Computed values

Formula  Space group  Case  Method  Density of states within about 0.2 eV of the Fermi level [states/eV per atom]
Zn₃Pt  #139  -  GGA-PBEsol  0.285
SnZr₄C₂Sb (112̄0) surface  #187  8.4 Å film  MS0  0.433